Computed values

Q: What does GGA-PBEsol give for hexagonal As1 Au1 Ca1 [P-6m2]?
A: The elastic Debye temperature θ_D is 224.0 K.

Q: What does r²SCAN give for F substituting for O (site 1 of 4) in Cu3V2O8 [P21/c] (1 in 16) (remark: not the ground state)?
A: The max. atomic spin moment m_s is 0.655 Bohr magnetons.

Task: estimate the r²SCAN result for the (001) surface of BaAg2HfSe4 [I222] (12.8 Å film).
Answer: γ_surf 0.25 J/m²

Q: What does HISS give for the (11-20) surface of NiF3 [R-3] (7.2 Å film)?
A: The IP is 11.29 eV.

Task: estimate the PBE0-1/3 result for orthorhombic Pb7 S1 Se4 Te2 [Fmm2].
Answer: calculated widest band gap in the vicinity of the Fermi level 1.730 eV and calculated HOMO-LUMO gap 1.730 eV

Task: estimate the r²SCAN result for a (100) slab of Hf1 O8 Ti2 W1 (thickness ≈ 10 Å, indexed as {100} in the underlying tetragonal cell, S substituted for the outermost O).
Answer: net spin moment 0.17 μ_B/atom

Q: What does HSE give for a neutral Ge-on-Sn antisite in Yb2SnGe2 [P4/mbm] (30-atom cell, from the pure elements) (remark: doubtful: it includes the strain energy of another functional's geometry)?
A: The energy of formation is 0.36 eV.

Task: estimate the r²SCAN result for selenium-site sulfur (S_Se) in orthorhombic Ca4 Se1 Te3 [Cmmm] (substitution level 1/4).
Answer: calculated widest band gap in the vicinity of the Fermi level 1.914 eV and calculated HOMO-LUMO gap 1.914 eV